{"compound": "SrMg5SeS5", "space_group": "P1", "method": "PBEsol", "computed band gap [eV]": 2.80}
{"compound": "WMnNi₂ (100) surface", "space_group": "I4/mmm, no. 139", "system": "7.1 Å slab", "method": "PBEsol+DMFT", "largest lasting moment of a d shell in the paramagnet [μB]": 3.755, "largest instantaneous moment of a d shell [μB]": 3.871}
{"compound": "MnPt₄Ni₅", "space_group": "P4/m, no. 83", "method": "optPBE-vdW", "density of states within about 0.4 eV of the Fermi level [states/eV per atom]": 1.366, "spin polarisation near the Fermi level [%]": -13.59, "largest spin moment on one atom [μB]": 3.300}
{"compound": "Nb3WO6", "space_group": "P1", "system": "neutral H interstitial, 30-atom cell", "method": "HSEsol", "remark": "doubtful: the cells may differ in a second way, such as a distortion that only some of them made, so their differences needn't come from the stated change", "density of states within about 0.4 eV of the Fermi level [states/eV per atom]": 0.188}
{"compound": "tetragonal SrHfO₃", "system": "Na_Hf, x_Na = 25%", "method": "PBEsol", "remark": "doubtful: this method may have relaxed the cell to another structure than the given one", "computed widest gap near the Fermi level [eV]": 3.178, "lab value": "undoped SrHfO3 (cubic perovskite, Pm-3m): band gap = 6.1 eV"}
{"compound": "Ruddlesden–Popper NaPrTiO₄ (100) surface", "system": "3.7 Å slab", "method": "PBEsol", "surface energy [J/m2]": 0.71}
{"compound": "PbCdSnTe₃ (100) surface", "space_group": "Imm2, no. 44", "system": "4.4 Å slab", "method": "PBEsol", "computed band gap [eV]": 0.76}
{"compound": "Co₃Ga₂Al (110) surface", "space_group": "P4/mmm, no. 123", "system": "8.0 Å slab", "method": "r2SCAN+rVV10", "computed band gap [eV]": 0.00}